Calculated properties

SiC (P63mc), Mg on Si's site at the threading edge (a-type) dislocation, 4H polytype, Burgers vector 1/3⟨11-20⟩, line along [0001], glide plane (1-100), lowest core structure found, one defect per 10.1 Å of line | HSE06 on r2SCAN geometries (remark: not checked against measurements) | most stable charge state at the dislocation core with the Fermi level at mid-gap 0.00 e | equilibrium charge state q in the bulk for E$_F$ = E$_{VBM}$ + E$_g$/2 -2 e | (+1/0) transition level above the bulk valence band maximum for the defect at the dislocation core 1.06 eV | (0/-2) transition level above the bulk valence band maximum for the defect at the dislocation core 1.83 eV | charge transition level ε(+1/0) in the bulk, relative to the VBM 0.34 eV | charge transition level ε(0/-1) in the bulk, relative to the VBM 0.69 eV